Computed values

Calculations on MgInCrS₄ (Imma) with r2SCAN yield an electron mass (along a) of 0.59 m_e, an electron mass (along b) of 0.76 m_e and an electron mass (along c) of 2.9 m_e.
Calculations on Rb₂KBP₂ (C2/c) with r²SCAN+rVV10 yield an electron mass (at 5° from [10−1]) of 0.36 m_e, an electron mass (at 5° from [101]) of 0.77 m_e and an electron mass (along b) of 1.6 m_e.
Calculations on KTl₂InBr₆ (R3̄) with r²SCAN+rVV10 yield an electron mass (in the ab plane) of 4.0 m_e and an electron mass (along c) of 1.1 m_e.
With r2SCAN, we obtain for Ba4Bi3F17 (P1) an electron mass (at 3° from c) of 8.3 m_e and an electron mass (at 4° from the normal to the bc plane) of 20 m_e.
With r2SCAN, we obtain for La₂MnO₂Se₂ (P4̄m2) an electron mass (in the ab plane) of 0.72 m_e and an electron mass (along c) of 3.1 m_e.
With r2SCAN, we obtain for PbCdOS (P63mc) an electron mass (in the ab plane) of 0.37 m_e and an electron mass (along c) of 0.55 m_e.
With r²SCAN+U, we obtain for Mn₃O₄ (C2/m) an electron mass (at 18° from the normal to the bc plane) of 1.6 m_e, an electron mass (at 18° from c) of 1.9 m_e and an electron mass (along b) of 2.2 m_e.
Calculations on LaTeO₄F (C2/m) with r2SCAN yield an electron mass (along b) of 0.83 m_e, an electron mass (at 5° from the normal to the ab plane) of 0.99 m_e and an electron mass (at 5° from a) of 1.5 m_e.
Calculations on triclinic bikitaite (LiAlSi₂O₆·H₂O) with r2SCAN yield an electron mass (at 15° from [011]) of 0.54 m_e and an electron mass (across that direction) of 0.52 m_e.
Calculations on SrGeTe3 (P21/c) with r²SCAN+rVV10 yield an electron mass (at 9° from [10−1]) of 0.36 m_e, an electron mass (along b) of 0.55 m_e and an electron mass (at 13° from [101]) of 1.1 m_e.
With r²SCAN+U, we obtain for Tl₂CdUBr₈ (P2/m) an electron mass (at 21° from [10−1]) of 7.7 m_e, an electron mass (at 19° from [101]) of 10 m_e and an electron mass (along b) of 22 m_e.
Calculations on Na₂TlMnCl₈ (P1̄) with r²SCAN+U+rVV10 yield an electron mass (at 18° from a) of 12 m_e and an electron mass (at 15° from the normal to the ac plane) of 18 m_e.